Computed values

- C5H8N4O4 in Cc: r²SCAN+D3(BJ) electron effective mass 4.16 m_e